compound & space group & observed & method & shear modulus of elasticity [GPa] & Young's modulus E [GPa] & ν & crystal density [g/cm^3] & bulk modulus B [GPa] & universal anisotropy index (5G_V/G$_{R}$ + K$_{V}$/K$_{R}$ − 6) \\
\hline
PdPrKO$_{3}$ & C2/m & - & r²SCAN & 45.6 & 115 & 0.26 & 5.85 & 69.6 & 1.8 \\
Ag$_{2}$As$_{3}$ & C2/m & - & r²SCAN & 15.1 & 41.9 & 0.39 & 6.36 & 58.7 & 6.5 \\
Fe$_{3}$O$_{8}$RhZn$_{2}$ & R$\bar{3}$m & - & r2SCAN+U & 67.1 & 180 & 0.34 & 5.81 & 189 & 0.27 \\
Ga$_{5}$LaPt & P4/mmm & - & r²SCAN & 47.6 & 120 & 0.26 & 8.18 & 84.8 & 0.20 \\
Ca7GeN6 & Pbcn & - & r²SCAN & 55.4 & 136 & 0.23 & 3.33 & 83.6 & 0.19 \\
BaIn$_{2}$O$_{7}$Pr$_{2}$ & P4$_{2}$/mnm & - & r²SCAN & 59.2 & 156 & 0.31 & 6.96 & 139 & 0.05 \\
cobalt trifluoride (CoF$_{3}$) & C2 & CoF3 (phase not stated): density = 3.88 g/cm³ (hexagonal crystals) & r2SCAN+U & 36.4 & 82.4 & 0.13 & 4.26 & 25.0 & 2.7 \\
zinc succinate (ZnH$_{4}$C$_{4}$O$_{4}$) & C2 & - & r²SCAN & 10.7 & 27.7 & 0.29 & 2.21 & 16.6 & 7.2 \\